DFT results

Ga3Cu3SiSe8 [P-4, #81]; r2SCAN; formation enthalpy: -0.6 eV/atom
BaAg2BiP [P4/nmm]; r2SCAN+rVV10; formation enthalpy: -0.5 eV/atom